Calculated properties

Formula; Case; Method; Remark; net atomic charge on the attacked As (Bader) [e]; AIM charge on the departing arsenic atom [e]
vitreous As2Se3; reaction As-As + H2O → As-OH + H-As of one molecule with one As-As bond, at one 2.55 Å bond picked as typical, with the attacked As bonded to 2 Se and 1 As, and the leaving As to 2 Se and 1 As at angles of 101° and 103° to the bond, before the molecule comes; r2SCAN+rVV10; a learned potential made the glass; 0.38; 0.30